First-principles data

Within WC, Ba2ScGaO4F2 in I4/mmm (+1% biaxial strain in the (110) plane) is found to have a strain energy of 1.857 meV atom⁻¹ and an average in-plane stress (tensile positive) of 2.141 GPa. SnSi5C6 in R3 (-1.6% biaxial strain in the (0001) plane) was studied in MACE-MPA-0 (machine-learned potential), where its strain energy equals 9.148 meV atom⁻¹ and its average in-plane stress (tensile positive) equals -8.302 GPa. Within MACE-MPA-0 (machine-learned potential), GeSi₂O₆ in #21 (+1.2% isotropic strain within the (100) plane) is found to have a strain energy of 2.358 meV atom⁻¹ and an average in-plane stress (tensile positive) of 2.118 GPa. BaSrIrO₄ in #107 (+2.4% isotropic strain within the (001) plane) was studied in MACE-MPA-0 (machine-learned potential), where its strain energy equals 9.736 meV atom⁻¹ and its average in-plane stress (tensile positive) equals 4.117 GPa.